First-principles data

[r2SCAN, for the best-conducting or the mean polarisation] Li6NiZn2Si3 [I-4m2]: energy of the lowest-lying plasmon mode for the most conducting or the mean polarization = 1.76 eV